First-principles data

harmonic transition-state theory on RPBE//rev-vdW-DF2 run on CH3CH2I(a) → C2H5(a) + I(a) on the Rh(111) surface with a preadsorbed iodine density of 5.0 atoms/nm², surface cell area 1.01 nm² finished: 300 °C reverse rate constant per site at unit coverages, log10(k/s⁻¹) = 6.5
harmonic transition-state theory on RPBE//rev-vdW-DF2 run on the reaction Si2H6* → 2 SiH3* on Ni/Si-terminated NiSi(111) precovered with 1.9 acac per nm², 1.54 nm² cell, acac: acetylacetonate (remark: the path may rise further; only an estimate, as no saddle converged) finished: 300 °C reverse rate constant per site at unit coverages, log10(k/s⁻¹) = -3.4, log₁₀ of the reaction probability per gas-surface collision at 300 °C, without blocking by the layer = -14.6
harmonic transition-state theory on optB88-vdW//rev-vdW-DF2 run on reaction SiHI3* → SiHI2* + I* on Ni-terminated δ-Ni2Si(100) (axes b < a < c) precovered with 2.9 PF3 per nm², surface cell area 1.05 nm² (remark: the same calculation in rev-vdW-DF2 missed its lab check on clean surfaces' barriers; the layer rearranges into a higher form than its reference, and a lower one may exist) finished: 300 °C reverse rate constant per site at unit coverages, log10(k/s⁻¹) = 1.9, log₁₀ of the reaction probability per gas-surface collision at 300 °C, without blocking by the layer = 0.0
harmonic transition-state theory on rev-vdW-DF2 run on the reaction Al(CH3CH(CH2)CH3)2(acac)* → Al(CH3CH(CH2)CH3)2* + acac* on Al/Cu-terminated θ-CuAl2(101), acac: acetylacetonate (remark: this method missed its lab check on barriers) finished: 300 °C reverse rate constant per site at unit coverages, log10(k/s⁻¹) = 10.8, log10 of the reactive uptake coefficient per gas-surface collision at T = 300 °C = 0.0
harmonic transition-state theory on optB88-vdW//rev-vdW-DF2 run on Langmuir–Hinshelwood step SiH4* + Cl* → SiH3* + HCl* on the (111) surface of Ir precovered with 7.8 Cl per nm², surface cell area 1.03 nm² (remark: the same calculation in rev-vdW-DF2 missed its lab check on clean surfaces' barriers; a bond is so stretched that an adsorbate may be little more than its pieces; the layer rearranges into a higher form than its reference, and a lower one may exist; an adsorbed state may be short-lived; the search may have missed a lower arrangement of the layer; only an estimate, as no saddle converged) finished: 300 °C reverse rate constant per site at unit coverages, log10(k/s⁻¹) = 4.7
harmonic transition-state theory on r2SCAN+rVV10//rev-vdW-DF2 run on reaction SiH2I2* → SiH2I* + I* on Si-terminated CoSi2(111) precovered with 2.7 Me-amd per nm², 1.49 nm² cell, Me-amd: N,N'-dimethylacetamidinate (remark: the same calculation in rev-vdW-DF2 missed its lab check on clean surfaces' barriers; the layer rearranges into a lower form than its reference; an adsorbed state may be short-lived; the layer has a lower arrangement that the search missed; the barrier may be too low, as DFT didn't follow the whole path) finished: 300 °C reverse rate constant per site at unit coverages, log10(k/s⁻¹) = -3.0
harmonic transition-state theory on RPBE//rev-vdW-DF2 run on the reaction Ru(PhEt)(chd)* + O* → Ru(cyclo[C(CH2CH2)CHCHCHCHCH])(chd)* + OH* on Ru(10-15), PhEt: ethylbenzene, chd: 1,3-cyclohexadiene (remark: a bond is so stretched that an adsorbate may be little more than its pieces) finished: 300 °C reverse rate constant per site at unit coverages, log10(k/s⁻¹) = -2.1
harmonic transition-state theory on optB88-vdW//rev-vdW-DF2 run on Si3H8* → SiH3SiH2* + SiH3* on silicon-terminated tetragonal MoSi2(112) with 4.0 preadsorbed N(CH3)2/nm², surface cell area 1.24 nm² (remark: the same calculation in rev-vdW-DF2 missed its lab check on clean surfaces' barriers; an adsorbed state may be short-lived; only an estimate, as no saddle converged) finished: 300 °C reverse rate constant per site at unit coverages, log10(k/s⁻¹) = -4.6